We ran PET-MAD-S 1.6+D3(BJ) (machine-learned potential) on Cd4HgTe5 in Imm2 and found that its E_form is -0.5 eV atom⁻¹. We ran rev-vdW-DF2 on In3Cu5O4 in Cm and found that its E_form is -0.5 eV atom⁻¹. When Pb3HgSe4 in R-3m is calculated with DFT (PBE), the E_form is -0.4 eV atom⁻¹. We ran PET-OMat-S (machine-learned potential) on the lithium magnesium zinc hydride Li2MgZnH6 in #225 and found that its E_form is -0.1 eV atom⁻¹. We ran DFT (PBE) on the barium samarium iron sulfide BaSm2FeS5 in #140 and found that its E_form is -2.0 eV atom⁻¹. We ran SevenNet-0 (machine-learned potential) on InGaBN3 in #107 and found that its E_form is 0.3 eV atom⁻¹. When K2GeBr6 in Fm-3m is calculated with r2SCAN meta-GGA, the E_form is -1.3 eV atom⁻¹. When InBN2 in #160 is calculated with r2SCAN meta-GGA, the E_form is 0.1 eV atom⁻¹. We ran PET-OMAD-S (machine-learned potential) on Ta2CN in P3m1 and found that its E_form is -0.5 eV atom⁻¹. When In2Al3NSb4 in #160 is calculated with PET-MAD-S 1.6 (machine-learned potential), the E_form is 0.0 eV atom⁻¹. We ran WC on cubic perovskite AgMgF3 in Pm-3m and found that its E_form is -2.4 eV atom⁻¹. We ran DFT (PBEsol) on the strontium tin hafnium oxide SrSnHf2O6 in #123 and found that its E_form is -3.0 eV atom⁻¹. We ran DFT (PBEsol) on IrNi intermetallic in #65 and found that its E_form is 0.2 eV atom⁻¹. We ran SevenNet-0 (machine-learned potential) on Ca2MnFeSi2 in P-4m2 and found that its E_form is -0.4 eV atom⁻¹. When Ca3ZrCAs2 in #187 is calculated with DFT (PBEsol), the E_form is -0.5 eV atom⁻¹. When Al3NP2 in #156 is calculated with DFT (PBE), the E_form is -0.6 eV atom⁻¹. When CuBO2 in #14 is calculated with r2SCAN meta-GGA, the E_form is -1.7 eV atom⁻¹. We ran r2SCAN meta-GGA on ScAlO3 in R3c (remark: doubtful: it includes the strain energy of another functional's geometry) and found that its E_form is -3.6 eV atom⁻¹. We ran DFT (PBE) on Hf4AuAgAl6 intermetallic in #12 (remark: doubtful: it includes the strain energy of another functional's geometry) and found that its E_form is -0.4 eV atom⁻¹. When Mg2LaNi9 intermetallic in #166 is calculated with DFT (PBE), the E_form is -0.2 eV atom⁻¹. We ran DFT (PBEsol) on the strontium cobalt iron oxide Sr3CoFe2O6 in #123 and found that its E_form is -2.0 eV atom⁻¹. When the zirconium platinum nickel silicide ZrPtNi2Si4 in #6 is calculated with MACE-MPA-0 (machine-learned potential), the E_form is -0.5 eV atom⁻¹. We ran PET-OMat-S+D3(BJ) (machine-learned potential) on In2SeS in R3m and found that its E_form is -0.5 eV atom⁻¹. When Tl4AsF in #166 is calculated with DFT (PBEsol), the E_form is -0.4 eV atom⁻¹.